Q: What does LAK give for AlLu3O6 (space group #6)?
A: The CBM effective mass is 0.38 m_e.

Task: estimate the PBEsol result for InN2Sc (space group #156) (-0.75% biaxial strain in the (0001) plane).
Answer: static dielectric constant κ 12.8

Task: estimate the PBEsol result for cubic CTi2.
Answer: atomic volume 13.0 Å^3/atom

Q: What does PBEsol give for CdHgSSe (space group #156) (+0.8% uniaxial strain along [0001])?
A: The energy difference ΔE with respect to the unstrained lattice is 0.301 meV per atom and the longitudinal stress in uniaxial tension (+) or compression (−) is 0.509 GPa.

Task: estimate the LDA result for PbReSe4 (space group #156) (at 0.5 GPa).
Answer: electronic DOS in a window of about ±0.2 eV centered on the Fermi energy 0.808 states/eV per atom, spin polarization P close to the Fermi level 10.91 % and largest local spin magnetic moment μ_spin 0.602 μB

Task: estimate the r2SCAN result for GeO4Si (space group #65) (+1.6% biaxial strain in the (001) plane).
Answer: atomic volume 8.8 Å^3/atom

Task: estimate the PBEsol result for B1 NZr (+1.6% biaxial strain in the (001) plane).
Answer: electronic DOS in a window of about ±0.2 eV centered on the Fermi energy 0.336 states/eV per atom, average band velocity magnitude at E_F 9.994 10⁵ m/s, energy difference ΔE with respect to the unstrained lattice 11.81 meV per atom and mean biaxial stress (tension positive) 9.527 GPa

Q: What does PBE+U give for CaF5V (space group #15)?
A: The a-axis lattice constant is 9.157 angstrom, the b-axis length is 6.574 angstrom, the length of lattice vector c is 7.803 angstrom and the β (conventional cell) is 115.3 degrees.